DFT results

We ran r2SCAN meta-GGA on O at the (10-13)[1-210] symmetric tilt grain boundary in hcp Ru (1.5 solute atoms per nm²) (remark: this method missed its lab check) and found that its most negative segregation energy among the sites, from the most stable site in bulk Ru (negative = attractive) is -1.08 eV.